DFT results

## Ba4BiSbO (space group I4mm)
HSE06, with r2SCAN's spin-orbit correction results
calculated band gap in the photodiode: 0.75 eV